Y3HfGa12 [P4/mmm]; r²SCAN; spectral width of the hyperbolic regime: 0.00 eV; average imaginary part of the interband relative permittivity (800–2500 nm): 43
Rb3AuCl2 [I4/mmm]; r2SCAN+SOC; r2SCAN-calculated gap including spin-orbit effects: 3.08 eV
Sr2Rh2ZnIn [Ibam]; r²SCAN; In quadrupolar coupling magnitude: 38.8 MHz; highest-frequency In NQR line: 6.30 MHz
SrZrRh [P4/nmm]; r²SCAN; Sr-site V_zz: -1.50 ×10²¹ V/m²; η of the EFG at Sr: 0.00; Sr quadrupolar coupling magnitude: 11.1 MHz; highest-frequency Sr NQR line: 1.84 MHz; Zr-site V_zz: 6.55 ×10²¹ V/m²; η of the EFG at Zr: 0.00